Within r2SCAN+rVV10, the neutral V(Cl) defect (next to 2 Mg and 1 Mn) in Cl₆MgMn₂ (space group C2/m, monoclinic) (36-atom cell) (remark: not the ground state) is found to have a largest spin moment on one atom of 4.561 μB.
Within DFT-PBEsol, the (110) surface of Co₃Si₄Zr₂ (space group Cmce, orthorhombic) (9.6 Å film) is found to have a density of states within about 0.2 eV of the Fermi level of 0.727 states/eV per atom.